With MACE-MPA-0 (machine-learned potential), we obtain for MoCo2Ti in I4/mmm an E_form of -0.1 eV atom⁻¹.
Calculations on TiMoAl6 in C2/m with revTPSS (remark: doubtful: it includes the strain energy of another functional's geometry) yield an E_form of -0.4 eV atom⁻¹.
With PET-OMAD-S (machine-learned potential), we obtain for ordered Hf0.5Ti0.5VGe in Cmcm an E_form of -0.6 eV atom⁻¹.
With SevenNet-0 (machine-learned potential), we obtain for ZnIn4P4O in R3m an E_form of -0.3 eV atom⁻¹.
Calculations on Ba2SrBr6 in P-62m with AM05 (remark: doubtful: it includes the strain energy of another functional's geometry) yield an E_form of -2.2 eV atom⁻¹.
Calculations on Co5Cu in P2/m with DFT (PBEsol) yield an E_form of 0.1 eV atom⁻¹.
Calculations on Ge7Se6Te in C2/m with LAK (remark: doubtful: it includes the strain energy of another functional's geometry) yield an E_form of 0.0 eV atom⁻¹.
Calculations on CsIBr6 in R-3 with rSCAN yield an E_form of -0.7 eV atom⁻¹.